Calculated properties

[r²SCAN+rVV10] Co(0001) (clean surface), surface Co atom (bonded to 9 Co, and to C and O of the adsorbate; 0.1 Å above the adsorbate-free surface's top heavy atom) beside intact adsorbed MeCHO, coverage 1.19 × 10¹⁴ cm⁻²: shortest bond length Co-Co = 2.42 Å, longest bond length Co-Co = 2.56 Å, bond length Co-C (to the adsorbate) = 1.99 Å, bond length Co-O (to the adsorbate) = 2.06 Å